Computed values

- O-precovered Ru(0001) (0.25 ML, hcp sites, 2×2), surface Ru atom (bonded to 9 Ru, and to O and C of the adsorbate; 1.2 Å below the adsorbate-free surface's top heavy atom; one of 2 alike) beside the adsorbed product of the step Ru(dmbd)(CO)3 → C9H9O3Ru* + H* (Ru(dmbd)(CO)3 dissociates at a C-H bond of one of the diene's methyls; dmbd = 2,3-dimethylbutadiene), coverage 0.99 per nm²: r2SCAN on r2SCAN+rVV10 geometries (remark: the product may have lower forms) Bader atomic charge q(Ru) in the electronic ground state 0.19 e, Ru Bader charge (core-hole state, incl. hole charge) -0.13 e